Calculated properties

Crystal; Case; Method; Remark; Result
Si(100)-(2×1), with one H on each dimer atom; "reaction Mo(MeCp)(CO)2(NO) → Mo(CO)2(NO)* + MeCp* (opening one of the surface's Si-Si bonds; Mo(MeCp)(CO)2(NO) = dicarbonyl(methylcyclopentadienyl)(nitrosyl)molybdenum), 1.18 nm² cell"; r2SCAN+rVV10; "this method missed its lab check on barriers; a lower path may exist"; "activation barrier from the adsorbed state 2.79 eV; ETS relative to the separated reactants 2.22 eV"
decomposition of chemisorbed or physisorbed CH3N(CH3)CH2CN(CH2)CH3 to surface-bound CH3N(CH3)CH2CN(CH)CH3 and H on Al/Co-terminated CoAl(110); -; harmonic transition-state theory on rev-vdW-DF2; this method missed its lab check on barriers; "log10 of the forward rate constant in s⁻¹ at 200 °C 10.4; log10 of the forward rate constant in s⁻¹ at 300 °C 10.9; log10 of the forward rate constant in s⁻¹ at 400 °C 11.3; log10 of the reverse rate constant in s⁻¹ at 300 °C, per site at unit coverages 5.9"
melt-quenched amorphous InGaZnO4 (quench rate 270 K/ps); "In atom (bonded to 6 O; to 5 O without the defect; 3.29 Å from the defect) at interstitial H (charge -1; as H on metal; nearest metals In at 1.8 Å, Zn at 2.0 Å, Zn at 2.5 Å, Ga at 3.2 Å and Zn at 3.2 Å)"; LAK on r2SCAN geometries; "such values missed their lab check, which had only other elements; a learned potential made the glass; usually not the lowest form at this charge; includes a lasting rearrangement of the glass; the sign means little, as η is near 1"; C_Q(¹¹⁵In) 198 MHz
molybdenum (110) surface with half a monolayer of oxygen adsorbed in three-fold hollows in a (2×1) pattern; reaction TiCl4 → TiCl3* + Cl* (dissociative adsorption), 1.12 nm² surface cell; r2SCAN+rVV10; the saddle covers only a later part of the step; "QTAIM (Bader) charge of the reacting Mo atom at the transition state 0.40 e; QTAIM (Bader) charge of the reacting Ti atom at the transition state 2.06 e; QTAIM (Bader) charge of the reacting Cl atom at the transition state -0.58 e"
amorphous SiO2 with 4.1 OH per nm²; "band of the bend of OH bonded to Si (mixed with the Si-O stretch of OH bonded to Si; 3 modes per cell) at the reacting site after the step O-H* + O-HfCl3* → (O)2HfCl2* + HCl (earlier: HfCl4 binds at O-H and loses Cl as HCl), 1.5 nm² cell"; GGA-PBEsol; "such values missed their lab check in r2SCAN+rVV10; one small patch, and a learned potential made the glass; the product may have lower forms; less sure, as it couples to atoms that were held"; intensity-weighted mean harmonic frequency 852 cm^-1
m-ZrO2 (space group P21/c) with substitutional Y at 6.25% and Gd at 6.25% of cation sites plus charge-compensating vacancies at 3.12% of O sites; stress-free, Zr28Y2Gd2O62 SQS supercell, one configuration; DFT-LDA; -; "mean static dielectric constant at fixed strain 19.1; lowest principal static κ at fixed strain 16.4; middle eigenvalue of the static dielectric tensor at fixed strain 19.6; ε_max^S (static, largest principal value) 21.3"
O vacancy with added H near the interface of SiO2 on the polar faces of 4H-SiC; 0.9 Å deep in amorphous SiO2 measured from interface 1, SiO2 on the (0001) Si face of 4H-SiC; r²SCAN; "one site in one model; the passivant doesn't stay bonded at the defect; not checked against measurements"; "binding energy (positive if bound) relative to interstitial H 4.1 Å into the amorphous SiO2 (Fermi level at mid-gap of 4H-SiC) 1.25 eV; binding energy (positive if bound) relative to interstitial H 4.1 Å into the amorphous SiO2 (Fermi level at the CBM of 4H-SiC) 1.55 eV"
gas-phase reaction Co(tmeda)Cl2 → Co(CH3N(CH2)CH2CH2N(CH3)CH3)Cl + HCl; tmeda: tetramethylethylenediamine; PBE0-D3(BJ); "not checked against measurements; a ground state's spin is unsure"; "molar enthalpy of reaction at 298 K 261.2 kJ mol⁻¹; reaction entropy at 298 K and 1 bar 150 J/(mol K)"
α-beryllium oxide; substitutional Cu impurity at the Be site (Cu_Be); HSE; this method missed its lab check on levels; "no-phonon line energy for electron trapping by the defect in charge state 0 5.40 eV; relaxation energy for electron capture in charge state 0 1.05 eV; ⟨ħω⟩ (e⁻ capture, initial q = 0) 110 meV; Huang–Rhys factor S (lower bound, electron capture, q = 0) 9.6; classical CC-diagram barrier to nonradiative electron trapping by a defect of charge 0 4.51 eV; emission maximum assuming radiative electron capture by a center of charge 0 4.35 eV"
a-HfO2 functionalized with OH at 6.7 groups/nm²; "surface Hf atom (bonded to 7 O; 2.5 Å below the adsorbate-free surface's top heavy atom) beside intact adsorbed AlMe3, coverage 0.84 × 10¹⁴ cm⁻²"; r2SCAN ΔSCF on r2SCAN+rVV10 geometries; "its lab check passed, but had no case like this; one small patch, and a learned potential made the glass; a bond of the surface opens; less sure for a transition metal in a compound"; "Hf 4f7/2 relative binding energy (substrate line set to zero) 0.62 eV; Hf 4f7/2 CLS in the initial-state approximation, relative to the substrate peak 0.46 eV; final-state component of the Hf 4f7/2 CLS (referenced to the substrate line) 0.16 eV"
indium phosphide; substitutional Ca impurity at the In site (Ca_In); DD-RSH-CAM; -; "distance between Ca and its nearest neighbor P in the 0 charge state 2.70 angstrom; calcium displacement from the lattice site in the 0 charge state 0.45 angstrom; distance between Ca and its nearest neighbor P in the -1 charge state 2.66 angstrom; calcium displacement from the lattice site in the -1 charge state 0.14 angstrom"
the aqueous cleavage of the W-O bond of WO2(OH)-OWO2OH (a cluster model of WO3) by F⁻; 3 further explicit waters, etchant at 1 mol/L, a path on which the metal first binds the new group; ωB97M-V/C-PCM//B3LYP-D4; "this method missed its lab check; includes the metal's uptake of water; the metal may hold too few waters; forms with a further bridge, which can be much lower, were left out"; Gibbs free energy of the product complex relative to the separated reactants at 25 °C -67.8 kJ mol⁻¹